Compound	Space group	Case	Theory	Remark	Distance from the Rh atom to its nearest neighbour, As (charge 0) [Å]	Displacement of the Rh atom from the lattice site (charge 0) [Å]	Distance from the Rh atom to its nearest neighbour, As (charge -1) [Å]	Displacement of the Rh atom from the lattice site (charge -1) [Å]
Al3 As4 In1	#215	rhodium incorporated on the aluminum sublattice (Rh_Al), ordered alloy	DFT (r2SCAN)	this charge state isn't settled	2.41	0.12	2.46	0.01